Calculated properties

Task: estimate the DFT (r2SCAN) result for Li incorporated on the Si sublattice in pentatitanium trisilicide (Ti5Si3) [P63/mcm].
Answer: Li site moment, m(Li) 0.0 μB, relaxation volume 1.9 Å3, d_min(Li-Ti) 2.62 Å and d_min(Li-Si) 2.92 Å